DFT results

compound, case, theory, remark, result
H₃O⁺-assisted cleavage of the Si–N bond of Si(NH₂)(OH)₂-N(SiH₃)₂ (a Si3N4 model cluster) by H₃PO₄ in water, "explicit solvation by 3 extra waters, 1 molar etchant in preassociated form, associative channel", ωB97M-V/SMD//B3LYP-D4, this method missed its lab check, electronic energy of the reactant complex relative to the separated reactants -93.8 kJ/mol; electronic energy of the first transition state relative to the separated reactants (Si-O forms) -89.7 kJ/mol; electronic energy of the first intermediate relative to the separated reactants (adduct) -105.9 kJ/mol; electronic energy of the second transition state relative to the separated reactants (2 H transfers) -64.1 kJ/mol; electronic energy of the second intermediate relative to the separated reactants (adduct) -117.1 kJ/mol; electronic energy of the third transition state relative to the separated reactants (Si-N breaks) -99.6 kJ/mol
"aqueous oxidation of the Si-Ge bond of SiH2-Ge on an edge of a ten-atom cage cut from silicon and capped with H, as on a (100) face, with Si elsewhere (a cluster model of SiGe) by H2O2", "3 additional explicit water molecules, 1 M etchant, stepwise oxidation", ωB97M-V/SMD//B3LYP-D4, this method missed its lab check, "electronic energy of the reactant complex relative to the separated reactants -24.3 kJ/mol; electronic energy of the first transition state relative to the separated reactants (Si-O forms and 2 H transfers) 47.3 kJ/mol; electronic energy of the intermediate relative to the separated reactants (adduct) 45.4 kJ/mol; electronic energy of the second transition state relative to the separated reactants (Ge-O forms, Si-Ge breaks, O-O breaks and 2 H transfers) 65.7 kJ/mol; electronic energy of the product complex relative to the separated reactants -432.3 kJ/mol"
aqueous cleavage of the Si-N bond of Si(OSi(OH)3)(OH)2-NHSiH3 (a cluster model of nitride with silica on it) by H3PO4 with H3O⁺, "explicit solvation by 3 extra waters, 1 molar etchant in preassociated form, associative channel", ωB97M-V/SMD//B3LYP-D4, this method missed its lab check, electronic energy of the reactant complex relative to the separated reactants -69.6 kJ/mol; electronic energy of the first transition state relative to the separated reactants (Si-O forms) -74.8 kJ/mol; electronic energy of the intermediate relative to the separated reactants (adduct) -105.1 kJ/mol; electronic energy of the second transition state relative to the separated reactants (Si-N breaks) -75.2 kJ/mol; electronic energy of the product complex relative to the separated reactants -135.7 kJ/mol
hydrolysis of the Si–O bond in the SiGe cluster model SiH(GeH₃)₂-OH by H2O in aqueous solution, "microsolvated by 3 additional waters, in pure water, associative channel", ωB97M-V/SMD//B3LYP-D4, this method missed its lab check, electronic energy of the reactant complex relative to the separated reactants -36.6 kJ/mol; electronic energy of the first transition state relative to the separated reactants (Si-O forms and 2 H transfers) 40.4 kJ/mol; electronic energy of the intermediate relative to the separated reactants (adduct) 37.8 kJ/mol; electronic energy of the second transition state relative to the separated reactants (Si-O breaks and 2 H transfers) 43.3 kJ/mol; electronic energy of the product complex relative to the separated reactants -36.4 kJ/mol
the aqueous oxidation of the Ge-Ge bond of GeH(GeH3)(OH)-GeH3 (a cluster model of germanium) by H2O2 with HF, "3 further explicit waters, etchant at 1 mol/L, its parts already together, multistep oxidation", ωB97M-V/SMD//B3LYP-D4, this method missed its lab check, "electronic energy of the reactant complex relative to the separated reactants -42.5 kJ/mol; electronic energy of the intermediate relative to the separated reactants (adduct) -28.6 kJ/mol; electronic energy of the second transition state relative to the separated reactants (Ge-O forms, Ge-Ge breaks, O-O breaks and H transfer) 90.5 kJ/mol; electronic energy of the product complex relative to the separated reactants -416.1 kJ/mol"
cleavage of the Zr–O bond by aqueous HF₂⁻ in the Zr(OH)₃-OZr(OH)₃ cluster model of ZrO₂, "4 additional explicit water molecules, 1 M etchant, pathway in which the metal first binds the incoming group", ωB97M-V/SMD//B3LYP-D4, "this method missed its lab check; includes the metal's uptake of water; the metal may hold too few waters; forms with a further bridge, which can be much lower, were left out", electronic energy of the reactant complex relative to the separated reactants -174.3 kJ/mol; electronic energy of the first transition state relative to the separated reactants (Zr-F forms) -162.1 kJ/mol; electronic energy of the first intermediate relative to the separated reactants (with the bond whole and a new group other than water on the metal) -212.3 kJ/mol; electronic energy of the second transition state relative to the separated reactants (Zr-F forms and Zr-O breaks) -184.6 kJ/mol; electronic energy of the second intermediate relative to the separated reactants (with the bond whole and a new group other than water on the metal) -238.4 kJ/mol; electronic energy of the third transition state relative to the separated reactants (Zr-O forms and Zr-O breaks) -182.3 kJ/mol
the aqueous cleavage of the Zn-S bond of Zn(OH)(H2O)2-SH (a cluster model of ZnS) by HF, "3 further explicit waters, etchant at 1 mol/L, a path on which the metal first binds the new group", ωB97M-V/SMD//B3LYP-D4, this method missed its lab check; includes the metal's uptake of water; the metal may hold too few waters, electronic energy of the reactant complex relative to the separated reactants -109.5 kJ/mol; electronic energy of the first transition state relative to the separated reactants (Zn-F forms) -81.8 kJ/mol; electronic energy of the intermediate relative to the separated reactants (with the bond whole and a new group other than water on the metal) -110.2 kJ/mol; electronic energy of the second transition state relative to the separated reactants (Zn-S breaks) -48.3 kJ/mol; electronic energy of the product complex relative to the separated reactants -54.6 kJ/mol
Si–N bond cleavage by aqueous HF₂⁻ in the silicon nitride cluster model SiF₃-NHSi(NH₂)₃, "3 additional explicit H₂O, etchant at 1 mol L⁻¹, associative reaction path", ωB97M-V/SMD//B3LYP-D4, this method missed its lab check, electronic energy of the reactant complex relative to the separated reactants -44.9 kJ/mol; electronic energy of the first transition state relative to the separated reactants (Si-F forms) -40.2 kJ/mol; electronic energy of the first intermediate relative to the separated reactants (adduct) -124.7 kJ/mol; electronic energy of the second transition state relative to the separated reactants (Si-F forms) -87.6 kJ/mol; electronic energy of the second intermediate relative to the separated reactants (adduct) -132.3 kJ/mol; electronic energy of the third transition state relative to the separated reactants (H transfer) -98.8 kJ/mol
cleavage by aqueous H₃PO₄ of the P–O bond in the PSG cluster model PO(OH)₂-OPO(OH)₂, "3 additional explicit H₂O, etchant at 1 mol L⁻¹, associative reaction path", ωB97M-V/SMD//B3LYP-D4, this method missed its lab check, electronic energy of the reactant complex relative to the separated reactants -83.0 kJ/mol; electronic energy of the first transition state relative to the separated reactants (P-O forms and H transfer) 5.7 kJ/mol; electronic energy of the intermediate relative to the separated reactants (adduct) -15.5 kJ/mol; electronic energy of the second transition state relative to the separated reactants (P-O breaks and H transfer) -6.6 kJ/mol; electronic energy of the product complex relative to the separated reactants -89.8 kJ/mol
the aqueous cleavage of the In-O bond of InF2(H2O)-OIn(OH)2(H2O) (a cluster model of In2O3) by water, "3 further explicit waters, in pure water, hydrolysis", ωB97M-V/SMD//B3LYP-D4, "this method missed its lab check; includes the metal's uptake of water; the metal may hold too few waters; forms with a further bridge, which can be much lower, were left out", electronic energy of the reactant complex relative to the separated reactants -138.3 kJ/mol; electronic energy of the transition state relative to the separated reactants (In-O breaks) -96.7 kJ/mol; electronic energy of the product complex relative to the separated reactants -97.9 kJ/mol
"aqueous cleavage of the Si-C bond of SiF₃-CH₂OH (a cluster model of a low-k film, as made or after a plasma) by HF₂⁻", "3 additional explicit H₂O, etchant at 1 mol L⁻¹, associative reaction path", ωB97M-V/SMD//B3LYP-D4, this method missed its lab check, electronic energy of the reactant complex relative to the separated reactants -29.4 kJ/mol; electronic energy of the first intermediate relative to the separated reactants (adduct) -93.3 kJ/mol; electronic energy of the second transition state relative to the separated reactants (Si-F forms and H transfer) -70.1 kJ/mol; electronic energy of the second intermediate relative to the separated reactants (adduct) -92.0 kJ/mol; electronic energy of the third transition state relative to the separated reactants (Si-C breaks and H transfer) 10.6 kJ/mol; electronic energy of the product complex relative to the separated reactants -195.1 kJ/mol
aqueous cleavage of the Si-C bond of Si(OH)2F-CH2SiH3 (a cluster model of SiC or SiCO) by F⁻ with NH4⁺, "explicit solvation by 3 extra waters, 1 molar etchant in preassociated form, associative channel", ωB97M-V/SMD//B3LYP-D4, this method missed its lab check, electronic energy of the reactant complex relative to the separated reactants -53.8 kJ/mol; electronic energy of the first transition state relative to the separated reactants (Si-F forms) -41.2 kJ/mol; electronic energy of the intermediate relative to the separated reactants (adduct) -62.1 kJ/mol; electronic energy of the second transition state relative to the separated reactants (Si-C breaks and H transfer) 86.3 kJ/mol; electronic energy of the product complex relative to the separated reactants -147.1 kJ/mol